Calculated properties

Calculations on the reaction cyclo[CCHCHCHCH]* → CHCHCHCHC* on Al/Cu-terminated η2-CuAl(001) (axes b < c < a) with optB88-vdW//rev-vdW-DF2 (remark: the same calculation in rev-vdW-DF2 missed its lab check) yield an energy barrier for the surface reaction from the adsorbed initial state of 2.46 eV.
Calculations on the etch step *Pd + *Br → PdBr(g) (the Pd is an adatom, and takes Br from the terrace) on Pd(111) with 1.0 Br per nm² on its terrace (1.05 nm² cell) with transition-state theory on RPBE//r2SCAN+rVV10 (remark: not checked against measurements; a higher saddle may lie on the way; its electronic state is in doubt; the products lie above the transition state) yield a decimal logarithm of the rate constant for surmounting the barrier (s⁻¹) at T = 25 °C of 9.9, a decimal logarithm of the rate constant for surmounting the barrier (s⁻¹) at T = 250 °C of 11.0 and a decimal logarithm of the rate constant for surmounting the barrier (s⁻¹) at T = 600 °C of 11.5.
Calculations on the recoil ejection of F from the surface of m-ZrO₂(1̄11) surface, modified from bare by replacing O with 2 F (0.8 nm⁻²) (F atom 0.18 Å below the topmost atom, with 2 F-Zr bonds to the surface, recoil along the outward surface normal, 1.33 nm² cell, 0 K) with RPBE on r2SCAN geometries (remark: not checked against measurements) yield an unrelaxed removal energy of neutral F (all atoms fixed) of 6.74 eV.
Calculations on an In atom (with a share of the trapped electrons; neighbours O at 2.18, 2.24 and 2.31 Å; nearest metal Ga at 3.09 Å; 2.82 Å from the defect) at interstitial H (charge -1; as a hydroxyl; nearest metals Ga at 2.3 Å, In at 2.4 Å, In at 2.5 Å, In at 2.7 Å and In at 2.8 Å) in amorphous indium-gallium oxide (2:1 In:Ga) with r²SCAN (remark: such values missed their lab check, which had only other elements; a learned potential made the glass; it may ionize in a larger cell; metals trap two of the electrons, and in HSE06 such forms are almost never as stable as charge +1) yield a ¹¹⁵In NMR quadrupolar coupling parameter C_Q of -312 MHz and a quadrupolar asymmetry parameter ηQ of 0.36.
With HSE06-D3(BJ)//r2SCAN+rVV10, we obtain for the reaction AsH3(g) → AsH2* + H* (dissociative adsorption) at two atoms of one trimer (bare As and bare As) on clean (2×2)-reconstructed InAs(111)B surface (1.92 nm² slab cell) (remark: r2SCAN+rVV10 missed its lab check on barriers; other bonds change too) an energy barrier of the reverse step of 0.56 eV.
With ωB97M-V//ωB97X-D3(BJ), we obtain for the gas-phase ion-pair formation e⁻ + BMe2(NC4H8) → BMe2⁻ + NC4H8⁺ (rearranged) + e⁻ (ligand: pyrrolidino) (remark: not checked against measurements) a thermochemical reaction threshold ΔE(0 K) of 10.49 eV.
With PBE0-D3(BJ)/SMD//B3LYP-D4 with 12 explicit outer waters, we obtain for the aqueous half-reaction [WF₅(H₂O)] + e⁻ ⇌ [WF₅(H₂O)]⁻ (remark: the method's mean absolute error on like measurements is 0.19 V; a species often fell apart among outer waters) a standard reduction potential on the SHE scale of -0.15 V.
Calculations on an O atom (of a hydroxyl; neighbours In at 2.14 Å (which has 5 O), In at 2.24 Å (6 O); H at 0.992 Å; 0.99 Å from the defect) at two interstitial H from a split H2 (charge 0; as one H on metal and a hydroxyl; the metals nearest to either H are Zn at 1.6 Å, Zn at 1.7 Å, In at 2.6 Å, Zn at 2.6 Å and In at 2.6 Å) in amorphous In-Zn oxide (In:Zn = 2:1) with r²SCAN (remark: such values missed their lab check; a learned potential made the glass; the sign means little, as η is near 1) yield a ¹⁷O quadrupolar coupling constant C_Q of 4.96 MHz and a quadrupolar asymmetry parameter ηQ of 0.79.
With rev-vdW-DF2, we obtain for MoO₂Br₂ on B/Mo(321) at an B precoverage of 16.2 atoms/nm² (simulation cell of 1.11 nm² in the surface plane) (remark: it may split as it lands; the search may have missed a lower arrangement of the layer) a d_max(Mo-O) within the adsorbate of 1.93 Å.
With rev-vdW-DF2, we obtain for SiH3SiH2SiH2 adsorbed on Ni/Si-terminated NiSi(111) precovered with 1.9 acac per nm² (1.54 nm² cell, acac: acetylacetonate) a nearest-neighbor distance from adsorbate Si to surface Si of 2.30 Å, a nearest surface Ni distance from adsorbate Si of 2.57 Å, a nearest surface Ni distance from adsorbate H of 1.68 Å, a d_max(Si-H) within the adsorbate of 1.61 Å and a silicon–silicon bond length in the adsorbate of 2.35 Å.
With r²SCAN, we obtain for a Ga atom (bonded to 5 O; 2.90 Å from the defect) at interstitial H (charge -1; as a hydroxyl; nearest metals Zn at 2.3 Å, In at 2.5 Å, Zn at 2.6 Å, In at 2.8 Å and In at 2.8 Å) in amorphous phase of In-Ga-Zn-O with 2:1:3 cation stoichiometry (remark: such values missed their lab check; a learned potential made the glass; it may ionize in a larger cell; metals trap two of the electrons, and in HSE06 such forms are almost never as stable as charge +1) a ⁷¹Ga quadrupole coupling constant (C_Q) of 17.2 MHz and a quadrupolar asymmetry parameter ηQ of 0.84.
Calculations on an O atom (bonded to 4 In; 2.98 Å from the defect) at an O vacancy (charge +2; the missing O was bonded to 4 In; nearest metals In at 2.3 Å, In at 2.5 Å, In at 2.5 Å, In at 2.7 Å and In at 3.7 Å) in amorphous In2O3 with r²SCAN (remark: such values missed their lab check; a learned potential made the glass) yield a ¹⁷O quadrupolar coupling constant C_Q of 1.88 MHz and a quadrupolar asymmetry parameter ηQ of 0.41.
Calculations on Au_W in a-WSi₂ (site average) with r²SCAN (remark: not checked against measurements; a learned potential made the glass) yield a substitution energy with bulk Au and bulk W as reference states of 1.44 eV.
With r2SCAN ΔSCF on r2SCAN+rVV10 geometries, we obtain for an N atom (in a molecule with no bond to the surface; bonded to 3 H; accepting an H bond from O, donating an H bond to O) of intact adsorbed NH3 on silylated SiO₂ (α-cristobalite, (101) face) with 2.4 –OSi(CH₃)₃ and 2.4 residual OH per nm² (coverage 0.61 × 10¹⁴ cm⁻²) (remark: not checked against measurements; one of several forms of this termination) a N 1s binding energy shift relative to N bonded to 3 H in gas-phase NH₃ of -1.06 eV, an initial-state contribution to the N 1s core-level shift relative to N bonded to 3 H in gas-phase NH₃ of 0.46 eV and an electronic relaxation part of the nitrogen 1s XPS shift, referenced to N attached to 3 H in NH₃ vapour of -1.52 eV.
Calculations on the surface reaction SiH₄* → SiH₃* + H* on silicon-terminated NbSi₂(101̄2) precovered with 3.9 N(CH₃)₂/nm² (simulation cell of 1.53 nm² in the surface plane) with harmonic transition-state theory on optB88-vdW//rev-vdW-DF2 (remark: the same calculation in rev-vdW-DF2 missed its lab check on clean surfaces' barriers; the layer rearranges into a higher form than its reference, and a lower one may exist) yield a log10 of the site-normalized backward rate constant in s⁻¹ at unit coverages, 300 °C of 7.7.
Calculations on the reaction Sr-O + H2 → Sr-H + H-O of one molecule with one Sr-O bond in amorphous SrTiO3 (at one 2.54 Å bond picked for a low transition state, with the attacked Sr bonded to 7 O, and the leaving O to 1 Ti and 3 Sr at angles of 100°, 104° and 146° to the bond) with PBE0-D3(BJ) on r2SCAN+rVV10 geometries (remark: a learned potential made the glass) yield a calculated Eg(Γ) before the molecule arrives of 5.65 eV and a calculated Eg (supercell, Γ, pre-reaction complex) of 5.66 eV.
Calculations on a Ge-on-In substitution (GeIn) in cubic ordered In₀.₂₅Al₀.₇₅As in P4̄3m (ordered alloy) with DD-RSH-CAM (remark: a lower state may be missing; a charge may not be stable; a further charge may be stable; this method missed its lab check) yield a lowest stable charge state of -1 e.
With LDA on r2SCAN+rVV10 geometries, we obtain for a short-circuited Mo(110)/wurtzite Al₀.₆₇Sc₀.₃₃N(0001)/Mo(110) capacitor (8 cation planes thick, ordered alloy with zigzag chains of the rarer cation, bcc Mo strained to fit the film, abrupt single-domain model, polarized from bottom to top, with one N vacancy in the outermost layer at the top interface, one per 83 Å², neutral cell) (remark: not checked against measurements) an uncorrected energy cost of creating a vacancy, taking N₂ at 0 K as the reference state of 3.34 eV.
With HISS, we obtain for V_Ga near the interface of Al₂O₃ with the (110) face of In₀.₅Ga₀.₅As (1.0 Å into the In0.5Ga0.5As from interface 1, the upper (110) face of In0.5Ga0.5As against Al2O3, at a site bonded to 3 As + 1 O, Fermi level at the VBM of In0.5Ga0.5As, against α-Ga) (remark: one site in one model; the defect moves or rebonds away from this site; includes a wider rearrangement of the stack; not converged with the cell's size; a hybrid's energy for a metal is a doubtful reference; not checked against measurements) an E_f (q = +2) of 2.07 eV and an E_f (q = +1) of 2.00 eV.
Calculations on the conversion of adsorbed C₂H₅ and adsorbed oxygen into adsorbed CH₃CH and adsorbed OH on Ir(100) with harmonic transition-state theory on rev-vdW-DF2 (remark: this method missed its lab check on barriers) yield a log10 of the forward rate constant in s⁻¹ at 200 °C, per site at unit coverages of 7.7, a log10 of the forward rate constant in s⁻¹ at 300 °C, per site at unit coverages of 8.5, a log10 of the forward rate constant in s⁻¹ at 400 °C, per site at unit coverages of 9.0 and a log10 of the site-normalized backward rate constant in s⁻¹ at unit coverages, 300 °C of 4.5.
With rev-vdW-DF2, we obtain for the band of the Si-O stretch of O bonded to Mo and Si (mixed with the Mo-O stretch of O bonded to Mo and Si; bend of GeH bonded to three Si; one mode per cell) at the reacting site after the step O-H* + MoO2Cl2 → O-MoO2Cl* + HCl on Si0.5Ge0.5(100), with OH on each dimer's Si and H on its Ge, on alternate sides of the row (1.2 nm² cell) (remark: one random arrangement of the alloy; the product may have lower forms) a mean length of the bonds involved in the stretch of 1.711 Å.
With HSE06 on r2SCAN geometries, we obtain for an O atom (neighbours Ga at 1.87 Å (which has 5 O), Ga at 1.90 Å (4 O), Ga at 1.90 Å (3 O); 2.95 Å from the defect) at an O vacancy with one H 2.3 Å away (charge 0; as H on metal; the missing O was bonded to 1 In and 2 Ga; the metals nearest to the vacant site are Ga at 1.7 Å, Ga at 2.0 Å, In at 2.2 Å, Zn at 3.1 Å and Ga at 3.2 Å) in amorphous In-Ga-Zn oxide (In:Ga:Zn = 1:4:1) (remark: not checked against measurements; a learned potential made the glass; this form is never the stable one in HSE06) an A_iso(¹⁷O) of -68.5 MHz, a principal ¹⁷O hyperfine coupling constant of smallest magnitude of -59.5 MHz, a principal ¹⁷O hyperfine coupling constant of intermediate magnitude of -60.0 MHz and a largest-magnitude principal value of the ¹⁷O hyperfine tensor of -86.0 MHz.
With transition-state theory on RPBE with r2SCAN+rVV10's prefactor, we obtain for a single W atom adsorbed at a close-packed step of Pt(100) (remark: the same calculation in r2SCAN+rVV10 missed its lab check on barriers; the adatom is metastable, as it's lower once it enters or rearranges the surface) a step-down hop rate per path at 25 °C of 1.6e-23 s⁻¹, a step-down hop rate per path at 100 °C of 2.1e-16 s⁻¹, a step-down hop rate per path at 250 °C of 2.5e-08 s⁻¹ and a step-down hop rate per path at 400 °C of 0.00078 s⁻¹.
Calculations on the complex formed by a Mg-on-Al substitution and a Si-on-Al substitution (MgAl–SiAl) in theta-aluminum oxide (charge -1, spin 1/2, on the Al site with 4 O at a mean 1.77 Å and the Al site with 6 O at a mean 1.93 Å, about C1 symmetry, nucleus: O with 1 Si at 1.77 Å and 3 Al at 1.96 to 2.03 Å, 1.77 Å from the atom with the most spin) with r2SCAN on HSE06 geometries (remark: this charge is never the stable one) yield an oxygen-17 quadrupole coupling constant (QCC) of -2.68 MHz and a site spin magnetisation (Voronoi-cell integration) of 0.077 electrons.
Calculations on Hacac (enol) on bare NiO(100) (molecular adsorption, coverage 0.73 nm⁻²) with r2SCAN+rVV10 (remark: no Hubbard U) yield a net QTAIM charge of the adsorbate of 0.00 e, a VL shift upon adsorption of -0.74 eV and an absolute Hirshfeld spin moment of the adsorbate of 0.02 μB.
Calculations on a Zn atom (bonded to 4 O at 1.89 to 2.05 Å) in amorphous In-Zn oxide (In:Zn = 1:3) (defect-free, quenched sample 7) with r2SCAN with semicore states (remark: such values missed their lab check; a learned potential made the glass) yield a nuclear quadrupole coupling constant C_Q of ⁶⁷Zn of -22.9 MHz.
Calculations on N on O's site next to Si on Y's site in cubic Y2O3 in Ia-3 (charge +3, C1 symmetry, local vibrational mode: the 2nd highest of 5) with r²SCAN yield a proportion of the vibrational mode's kinetic energy localised on the silicon of the defect of 0.46, a fractional contribution to the kinetic energy of the mode from one oxygen atom located 1.64 Å from the defect silicon of 0.36, a fractional contribution to the kinetic energy of the mode from one oxygen atom located 1.65 Å from the defect silicon of 0.15 and an angular deviation from ⟨110⟩ of the motion of the silicon atom in the defect of 5 deg.
With HSE06 on r2SCAN+rVV10 geometries, we obtain for HfO₂ in the polar orthorhombic (Pca2₁) phase with anion-site N (3.12%) and compensating vacancies on 1.56% of the O sites ((111) film under +2% biaxial epitaxial strain, Hf₃₂O₆₁N₂ cell) (remark: not checked against measurements) a calculated Eg (counting any defect levels) of 4.78 eV.
With DD-r2SCAN, we obtain for the complex formed by Pt on a lattice site and Sn on a lattice site (PtSi–SnSi) in silicon (Si) (lowest-energy configuration for each charge state) (remark: the spin is unsure) a (+/0) defect level above the top of the valence band of 0.38 eV, a linear pressure coefficient of ε(+1/0) − E_VBM of -7 meV/GPa and a d(EC − ET)/dp, +1/0 level of -10 meV/GPa.
With binary-encounter-Bethe (BEB) theory on G0W0 levels//ωB97X-D3(BJ), we obtain for gaseous BMe(OEt) (name: ethoxo(methyl)boron) (remark: not checked against measurements) a total cross section for ionization by electron impact at 8 eV of 0.0681 Å², a total cross section for ionization by electron impact at 10 eV of 0.346 Å², a total cross section for ionization by electron impact at 12 eV of 0.601 Å², a total cross section for ionization by electron impact at 15 eV of 1.60 Å², a total cross section for ionization by electron impact at 20 eV of 4.35 Å² and a total cross section for ionization by electron impact at 30 eV of 8.48 Å².
Calculations on the transition state in the aqueous oxidation of the Si-B bond of Si(OH)3-BH3⁻ (a cluster model of boron-doped silicon) by HO2⁻ (3 further explicit waters, etchant at 1 mol/L, one-step oxidation; at this point: Si-O forms, B-O forms, Si-B breaks, O-O breaks and H transfer) with B3LYP-D4/C-PCM (remark: continuum solvation is poor at so high a charge) yield a Si-B bond distance (bond to the leaving group) of 2.094 Å, an unsigned wavenumber of the imaginary mode of 529 1/cm, a Si-O distance (forming bond) of 1.788 Å and an angle of the bond being formed to the leaving-group bond of 80 deg.
Calculations on the reaction GaCl3(g) → GaCl2* + Cl* (dissociative adsorption; GaCl2 goes to the P atom and Cl to the In atom) at two bonded surface atoms (bare In and bare P) on clean InP(110) (1.47 nm² cell) with r2SCAN+rVV10 yield a R(Ga-P) in the transition-state geometry, new bond of 2.24 Å, a R(Cl-In) in the transition-state geometry, new bond of 2.41 Å, a TS bond length of the Ga–Cl bond that is cleaved of 3.48 Å and a lower bound on ν‡ (imaginary mode, absolute value) of 51 1/cm.